When rhombohedral CdAlPSe (space group R3m, no. 160) is calculated with r²SCAN, the theoretical band gap is 1.96 eV.
We ran TPSSh on GaAl5SbAs5 (space group P3m1) (-3% biaxial strain in the (0001) plane) and found that its volume is 22.9 Å³/atom.
We ran AM05 on tetragonal SrZrAu$_{2}$ intermetallic (space group P4/mmm, no. 123) and found that its lowest optical phonon at the zone centre (negative if imaginary) is 64.40 cm⁻¹.
We ran AM05 on tetragonal AgNi$_{2}$Sn intermetallic (space group P4/mmm, no. 123) and found that its density of states within about 0.2 eV of the Fermi level is 0.642 states/eV per atom and its mean Fermi velocity is 3.545 10⁵ m/s.
We ran r²SCAN on rhombohedral indium telluride (In$_{4}$Te$_{3}$) (space group R$\bar{3}$m, no. 166) and found that its density of states within about 0.2 eV of the Fermi level is 0.460 states/eV per atom.
We ran WC on trigonal lithium zirconium phosphide (Li$_{2}$ZrP$_{2}$) (space group P$\bar{3}$m1, no. 164) and found that its theoretical band gap is 0.00 eV.
We ran GGA-PBEsol on triclinic zinc hafnium tin oxide (Zn$_{4}$HfSn$_{3}$O$_{12}$) (space group P$\bar{1}$, no. 2) (remark: doubtful: the cell and its end members may not have kept one structure) and found that its energy of mixing from ZnHfO3 and ZnSnO3 in the Pnma structure is -0.077 meV/atom.
We ran HSE06 on Sr2P (space group Pnnm) and found that its theoretical band gap is 0.00 eV.
We ran PET-OMat-S (machine-learned potential) on cubic Pt$_{6}$MgAl intermetallic (space group Fm$\bar{3}$m, no. 225) and found that its transverse speed of sound in a polycrystal is 2.023 km/s and its elastic Debye temperature is 272.5 K.
We ran r2SCAN+D3(BJ) on triclinic gold gallium telluride (AuGaTe$_{2}$) (space group P1, no. 1) and found that its lattice constant a is 4.339 Å, its lattice constant b is 7.492 Å, its lattice constant c is 8.171 Å, its density is 7.359 g/cm³, its mean distance to the nearest neighbour is 2.575 Å and its shortest distance from Au to its first shell of neighbours is 2.505 Å.
We ran GGA-PBEsol on rhombohedral ordered Sn$_{0.375}$Si$_{0.625}$ (space group R3m, no. 160) and found that its energy of formation is 0.18 eV/atom.
We ran GGA-PBEsol on tetragonal VGeSi (space group I4mm, no. 107) and found that its theoretical band gap is 0.00 eV.
We ran r²SCAN on tetragonal ordered BeS$_{0.5}$Se$_{0.5}$ (space group I$\bar{4}$2d, no. 122) (ε_[100] = +1.6%, uniaxial) and found that its lattice constant c is 9.988 Å, its density is 3.367 g/cm³, its mean distance to the nearest neighbour is 2.153 Å, its shortest distance from Be to its first shell of neighbours is 2.126 Å, its longest distance from Be to its first shell of neighbours is 2.234 Å and its mean transverse strain is -0.435 %.
We ran DD-r2SCANH on Li5GaO4 (space group P2/m) and found that its theoretical smallest direct gap is 7.349 eV.
When monoclinic CuBO$_{2}$ (space group C2/m, no. 12) is calculated with MACE-MPA-0 (machine-learned potential), the energy of formation is -1.63 eV/atom.
When trigonal Zr$_{3}$SeTe$_{5}$ (space group P3m1, no. 156) is calculated with r2SCAN+D3(BJ) (remark: without LO-TO splitting), the top optical phonon is 234 cm-1.